Compound & Symmetry & System & Method & Remark & Highest-frequency Γ mode without LO–TO splitting [cm⁻¹] \\
\hline
Ba$_2$GaNbO$_6$ & Fm$\bar{3}$m & -1.5% biaxial strain in the (111) plane & r²SCAN+D3(BJ)-ATM & without LO-TO splitting & 800 \\
ZrTe2 & R-3m & - & DFT (LDA) & without LO-TO splitting & 218 \\
Mg$_2$Mn$_5$STe$_6$ & R3m & - & DFT-PBEsol & not the ground state; without LO-TO splitting & 346 \\
Ba$_3$Mg$_2$Cu$_2$As$_4$ & P$\bar{3}$m1 & - & LDA+SOC & without LO-TO splitting & 285 \\
Nb$_4$Rh$_4$Sn$_3$Sb & P$\bar{4}$3m & - & DFT-r2SCAN & without LO-TO splitting & 223 \\
Y2ScAlS6 & R3 & - & r²SCAN+D3(BJ) & without LO-TO splitting & 357 \\
BaGeAs$_2$O$_8$ & C2/m & -3% biaxial strain in the (001) plane & r²SCAN+D3(BJ)-ATM & without LO-TO splitting & 959 \\
Rb$_2$NbSeI$_2$Br$_3$ & Fmm2 & - & DFT-HSE06 & without LO-TO splitting & 357 \\
AsNS$_2$F$_6$ & C2/m & at 1.5 GPa & HSE06+D3(BJ) & without LO-TO splitting & 1580 \\
Ra$_3$Sr$_3$Te$_2$O$_4$ & P$\bar{1}$ & - & DFT-PBEsol & without LO-TO splitting & 425 \\
Hg$_3$Be$_5$S$_5$Se$_3$ & P3m1 & - & PET-MAD-S 1.6 (machine-learned potential) & without LO-TO splitting & 626 \\
Zr3O & R-3c & - & HISS & without LO-TO splitting & 453 \\
cubic antiperovskite K$_3$OBr & - & - & DFT-PBEsol & without LO-TO splitting & 246 \\
PdNi$_3$Ge$_2$ & P4mm & - & PET-OMat-S (machine-learned potential) & without LO-TO splitting & 296 \\
VSTe & R-3m & - & HSE06+D3(BJ) & without LO-TO splitting & 374 \\
InAu$_2$AsS$_4$ & P1 & - & DFT-PBEsol & without LO-TO splitting & 364 \\
In$_3$GaN$_3$Sb & Pmm2 & - & MACE-MPA-0 (machine-learned potential) & without LO-TO splitting & 518 \\
SbVO$_4$ & I4$_1$/amd & - & SevenNet-l3i5 (machine-learned potential) & without LO-TO splitting & 827 \\
Ba$_4$Y$_3$LuO$_{10}$ & Cm & -3% biaxial strain in the (010) plane, other dimensions held & DFT-r2SCAN & without LO-TO splitting & 722 \\
Cd$_2$Zn$_4$Se$_3$Te$_3$ & P3m1 & - & DFT-r2SCAN & without LO-TO splitting & 225 \\
FeCo$_2$Ga & Fm$\bar{3}$m & +2.4% biaxial strain in the (001) plane, other dimensions held & DFT-HSE06 & without LO-TO splitting & 243 \\
TaPtS$_3$Se & P3m1 & - & rVV10 & without LO-TO splitting & 336 \\
strontium selenate & I4$_1$/amd & - & DFT-r2SCAN & without LO-TO splitting & 885 \\
CaZn$_4$Se$_4$Te & Imm2 & +4.5% shear strain between [100] and [010] & DFT-PBEsol & without LO-TO splitting & 273 \\